According to GGA-PBEsol, Hf0.5Zr0.5O2:(Al,Ta) in the polar Pca2₁ phase, on 3.12% and 3.12% of cation sites respectively (fully relaxed at zero stress, one Hf15Zr15AlTaO64 special quasirandom structure, uniform switching path that exchanges the polar and spacer layers) (remark: not checked against measurements) has an energy of the reversed state relative to the start, with the dopants left in place of -1.5 meV per formula unit and a spontaneous polarization (half the charge switched along c) of 52.0 μC/cm².
At the r2SCAN meta-GGA level, a free-standing 1.5 nm diameter [100] nanowire of NiSi (space group No. 62) (76 atoms/cell, cell formula Ni38Si38, 300 K, I ∥ wire axis) (remark: not checked against measurements; the k-mesh may miscount a channel) shows a ballistic conductance of 7.56 G₀, a ballistic conductance per cross-sectional area of 0.332 ×10¹⁵ S/m², a ratio to the bulk's ballistic conductance per area of 0.512 and a ratio to the bulk's conductivity (at the same constant relaxation time) of 0.342.
According to PBE0-D3(BJ)//ωB97X-D3(BJ), the gas-phase dissociative electron attachment e⁻ + MoO2(NMe2) → MoO(NMe2) + O⁻ (remark: not checked against measurements) has a thermochemical threshold energy at 0 K of 5.07 eV.
According to harmonic transition-state theory on optB88-vdW//rev-vdW-DF2, the O-transfer step from adsorbed MoOI2 to the Mo(111) surface, MoOI2* → MoI2* + O* (remark: the same calculation in rev-vdW-DF2 missed its lab check on barriers; a bond is so stretched that an adsorbate may be little more than its pieces) has a log10 of the forward rate constant in s⁻¹ (200 °C) of 5.8, a log10 of the forward rate constant in s⁻¹ (300 °C) of 7.1 and a log10 of the forward rate constant in s⁻¹ (400 °C) of 8.0.
At the HSE06 (relaxed in HSE06) level, V_O–H complex with a single H in a-InGaZnO4 (quenched at 3 K/ps) (EF = EC, with ½O2 and ½H2 as reference states) (remark: a learned potential made the glass; not checked against measurements; some of its traps are shallow in r2SCAN, and may ionise in a larger cell) shows a standard deviation over sites of the formation energy (charge -1) of 0.48 eV.
According to r²SCAN+rVV10, CO adsorbed on a bare GaAs(110) slab (associative (non-dissociative) adsorption at 0.74 nm⁻²) (remark: this method missed its lab check) has an adsorption energy (negative if bound) of -0.49 eV.
At the r²SCAN ΔSCF level, an O atom (neighbours In at 2.08 Å (which has 5 O), In at 2.18 Å (6 O), In at 2.20 Å (5 O)) in amorphous In2O3 (defect-free, quenched sample 1) (remark: not checked against measurements; a learned potential made the glass) shows a core-level O 1s binding-energy shift (relative to its element's mean in the defect-free film) of -0.04 eV.
At the r2SCAN meta-GGA level, a-In-Ga-Zn-O (In:Ga:Zn = 1:1:4) containing an H_i defect (per-site values, averaged) (remark: a learned potential made the glass; not checked against measurements; leaves out levels buried in the valence band, so may be too shallow; some of its traps are shallow in r2SCAN, and may ionise in a larger cell) shows a filled Kohn-Sham defect level relative to the conduction band minimum (charge -1, as a hydroxyl beside two trapped electrons) of -0.25 eV.